According to PBE0-D3(BJ)/SMD//B3LYP-D4, Hf–O bond cleavage of the Hf(OH)3–OAl(OH)2(H2O) cluster (a doped/mixed HfO2 model) by HF2⁻ in water (pathway with the entering group first bound to the metal, at 1 M etchant with 3 more explicit waters) (remark: this method missed its lab check; the change with temperature is unreliable; the metal has fewer neighbors than in many solids, so may react far more easily than its film; the metal may hold too few waters; ωB97M-V's barriers on metals are below measured ones; forms with a further bridge, which can be much lower, were left out) has a log10 of the Eyring rate per bond in s⁻¹ (80 °C, 1 mol/L of etchant) of 6.4.
According to r²SCAN+rVV10, 4-atom Sb nucleus on an Al(111) substrate (most favorable stacked or standing-up configuration) has a shortest Sb-Sb distance within the cluster of 2.89 Å, a shortest distance to a surface Al atom of 2.74 Å, a net Hirshfeld spin moment on the cluster of 0.0 μB and an adhesion energy against the free cluster frozen in this shape (positive if bound) of 6.67 eV.
At the r2SCAN level, a free-standing (11-20) slab, 0.21 nm thick, of Al3Ir intermetallic (P63/mmc) (number of atomic layers N = 1) (remark: partly reconstructed from the ideal cut) shows a density of states at the Fermi level of 0.603 states/(eV atom).
At the r2SCAN level, a (1 0 0)-oriented surface of tantalum phosphide TaP (I41md) (NbAs-type structure, 16.6 Å slab, relaxed in the 1×1 cell, a cut that shares one atomic plane's atoms between the two sides, with Ta and P outermost on both sides, on one of the slab's two faces, for the outermost P atom) (remark: r2SCAN probably overstates the clean faces' magnetism; the clean faces are a reconstruction, which may need heat to form) shows a shortest P-Ta distance (the lower of its 2 distinct values) of 2.431 Å and a shortest P-Ta distance (the higher of its 2 distinct values) of 2.517 Å.